Simulation summary

ordered Ga₀.₈₇₅Al₀.₁₂₅As [F-43m, cubic], Ge_As center, ordered-alloy host, Wyckoff position 16e, coordinated by 4 Ga atoms (mean bond length 2.46 Å) | HSE (remark: not checked against measurements) | q_max (stable charge states) 0.00 e | lowest value of q among the stable charge states -1 e
amorphous In-Zn oxide (In:Zn = 1:2), O atom (bonded to 3 In and 1 Zn; 2.95 Å from the defect) at an O vacancy (charge 0; the missing O was bonded to 2 In and 2 Zn; nearest metals In at 1.8 Å, Zn at 1.8 Å, Zn at 2.5 Å, In at 2.7 Å and Zn at 3.1 Å) | LAK on r²SCAN geometries (remark: such values missed their lab check; a learned potential made the glass) | ¹⁷O quadrupolar coupling constant C_Q -1.58 MHz